First-principles data

MoYN3 (space group P21/m), (1 1 0) facet, 11.9 Å thick film by r²SCAN -> surface formation energy 1.0 J/m2
ordered MgS0.5Te0.5 (space group R3m), neutral Te monovacancy, cell size N_atoms = 64 by PBEsol -> theoretical width of the largest electronic gap close to E_F 1.364 eV, theoretical energy gap between occupied and unoccupied states 1.364 eV
AlTa2Zr3C2 (space group P3m1), Cd substituting for Al, substituted fraction x = 1/4 by r²SCAN -> lattice parameter along the a axis 3.203 Å, lattice parameter c 15.08 Å, ⟨d_NN⟩ (dopant site, 12-fold coordination) 3.103 Å, relative change in volume per atom 0.919 %
Cs3VO2S2 (space group Imm2), (100) surface, 9.8 Å film by HSE06 -> theoretical E_g 3.0 eV
MnBi2GeS6 (space group R3) by PBEsol (remark: not the ground state) -> largest local spin magnetic moment μ_spin 2.717 Bohr magnetons
Cu2C3S3 (space group P-1), Ga substituting for C (site 1 of 3), substituted fraction x = 1/12 by HSE12s -> mean density of states in a window of roughly ±0.4 eV centred on E_F 0.179 states/eV per atom
InSc3O2 (space group Pmmn), neutral O monovacancy, 24-atom simulation cell, with respect to the elemental phases by MACE-MPA-0 (machine-learned potential) -> E_form 6.3 eV
Hg3SSe2 (space group Cmc21) by r²SCAN -> average volume per atom 28 Å³/atom
Cu4Rh3 (space group I4/mmm), (1 1 0) facet, 9.4 Å thick film by PBEsol -> mean density of states in a window of roughly ±0.2 eV centred on E_F 1.323 states/eV per atom
Zn2AgBa (space group R3m) by PBEsol -> bulk modulus B_0 43 GPa
La2OS2 (space group Ibam), As substituting for O, substituted fraction x = 1/6 by HSE06 (remark: doubtful: it includes the strain energy of another functional's geometry) -> substitutional energy 7.3 eV
Mg2AgAlS4 (space group I-42m), Zn substituting for Mg, 1 in 10 by r²SCAN+D3(BJ)-ATM -> theoretical width of the largest electronic gap close to E_F 2.958 eV, theoretical energy gap between occupied and unoccupied states 2.958 eV
KTiS2 (space group R3m), (11-20) surface, 7.1 Å film by r²SCAN+D3(BJ) -> electron affinity χ 1.9 eV
Ga4Ag2Sc3 (space group C2/m), (0 0 1) facet, 21.8 Å thick film by r²SCAN -> surface formation energy 1.1 J/m2
scheelite HfGeO4, Ru substituting for Hf, x_Ru = 25% by r²SCAN (remark: doubtful: differences from other cells or methods may come from unequal k-meshes, smearings or other settings) -> largest local spin magnetic moment μ_spin 1.345 Bohr magnetons
NiNa2O3 (space group C2/m) by HSE06 -> average distance from Ni to its 6 nearest neighbors 1.908 Å
ordered Mg0.25Cd0.75Te (space group Pm-3m) by HSE06 -> theoretical E_g 0.0 eV
InAu6 (space group P4/mmm), Pb substituting for In, substituted fraction x = 1/4 by WC -> mean density of states in a window of roughly ±0.4 eV centred on E_F 0.302 states/eV per atom
BiMg5 (space group P-62m) by r²SCAN -> ΔH_f 0.0 eV per atom
Pd6Ba2GeAs (space group R-3m) by optPBE-vdW (remark: doubtful: it includes the strain energy of another functional's geometry) -> ΔH_f -0.6 eV per atom
NbZnGa (space group P4/nmm), (100) surface, 7.3 Å film by optB88-vdW -> electron work function 4.2 eV
AuNi4Sc (space group F-43m) by r²SCAN+rVV10 -> mean density of states in a window of roughly ±0.4 eV centred on E_F 0.970 states/eV per atom
Ba2LaNbO6 (space group C2/m), Sc substituting for Ba, 1 in 6 by PBEsol (remark: doubtful) -> total spin moment per cell 0.389 Bohr magnetons, largest local spin magnetic moment μ_spin 0.065 Bohr magnetons
RuTa3 (space group Fm-3m), (1 1 0) facet, 4.5 Å thick film by r²SCAN (remark: doubtful) -> mean density of states in a window of roughly ±0.2 eV centred on E_F 0.738 states/eV per atom
Ti5Nb3C4 (space group Cm), neutral Nb vacancy (site 2 of 2), 24-atom cell, from the pure elements by PBEsol -> E_form 4.2 eV
Cu4W (space group C2/m) by PBEsol -> average volume per atom 13 Å³/atom
AgZn4 (space group C2/m), (110) surface, 10.5 Å film by r²SCAN+D4 -> theoretical E_g 0.0 eV
Ge2SeTe (space group R3m), (11-20) surface, 4.1 Å film by vdW-DF3-opt2 -> ionization potential (IP) 5.1 eV
L12 In3Yb, (1 1 1) facet, 5.3 Å thick film by PBEsol (remark: doubtful) -> mean density of states in a window of roughly ±0.2 eV centred on E_F 0.757 states/eV per atom
ordered CdS0.125Se0.875 (space group P3m1), neutral Cd monovacancy (site 8 of 8), 48-atom simulation cell, with respect to the elemental phases by SevenNet-0 (machine-learned potential) -> E_form 3.0 eV
MnKTe2 (space group I-4m2), (1 0 0) facet, 8.5 Å thick film by r²SCAN -> electron work function 4.6 eV
ordered Ba3.5Sr0.5PdAu3 (space group Fmm2) by MACE-MPA-0 (machine-learned potential) -> shear sound speed (polycrystalline) 1.361 km s⁻¹, Debye temperature Θ_D from the average sound velocity 140.3 K